First-principles data

formula; symmetry; system; theory; remark; substitution energy [eV]
Pt3Ag4; R3; Mg substituting for Ag (site 1 of 2), 1 in 16; r2SCAN+SOC; doubtful: it includes the strain energy of another functional's geometry; -1.50